Computed values

crystal & case & theory & remark & Ti 2p3/2 binding energy (referenced to the Fermi level, calibrated to one measured line) [eV] \\
\hline
TiN(111) with a complete NH monolayer at the would-be N positions & Ti atom (in C9H21O3Ti; bonded to 3 O, and to N of the surface) of the adsorbed product of the step N-H* + Ti(OiPr)4 → N-Ti(OiPr)3* + iPrOH, adsorbate coverage of 1.08 per nm² & PBEsol ΔSCF on r2SCAN+rVV10 geometries & its lab check passed, but had no case like this; an idealized termination; its calibration, in a metal, may not carry over; the product may have lower forms; less sure for a transition metal in a compound & 455.94 \\